MACE-MPA-0 (machine-learned potential) predicts that Au2SrBa3O4I2 [Cm] has a ΔHf of -2.00 eV/atom.
PBEsol gives Ag3CuNa2Cl6 [C2] a ΔHf of -0.86 eV/atom.
PBEsol gives VCuAg2Te4 [P-42m] a ΔHf of -0.14 eV/atom.
PBEsol gives Sn2Pd5La [I4/mmm] a ΔHf of -0.56 eV/atom.
PBEsol predicts that V2CrW3Pt6 [C2/m] (remark: not the ground state) has a ΔHf of -0.32 eV/atom.
r2SCAN predicts that Sn4Se3S [Cm] has a ΔHf of -0.38 eV/atom.
HSE06 gives ScGa4N5 [I-4m2] (remark: doubtful: it includes the strain energy of another functional's geometry) a ΔHf of -0.75 eV/atom.
optB88-vdW predicts that AlScO3 [P21/m] has a ΔHf of -3.69 eV/atom.
r2SCAN+SOC gives SnAg4Sb [P4/mmm] a ΔHf of 0.11 eV/atom.
HSE06 gives Cd2HgZnSe4 [Amm2] (remark: doubtful: it includes the strain energy of another functional's geometry) a ΔHf of -0.65 eV/atom.
rVV10 gives HfSe2Br2 [P-1] a ΔHf of -1.20 eV/atom.
PBEsol gives Li2SiS3 [Cmc21] a ΔHf of -1.09 eV/atom.
PBEsol gives BaCaCuGa [R3m] a ΔHf of -0.24 eV/atom.
PET-OMat-S (machine-learned potential) gives V5S4 [I4/m] a ΔHf of -0.91 eV/atom.
r2SCAN predicts that Pb2RbCsBr6 [Pmn21] has a ΔHf of -1.60 eV/atom.
HSE06 predicts that TaRu3Al2 [Cmmm] has a ΔHf of -0.93 eV/atom.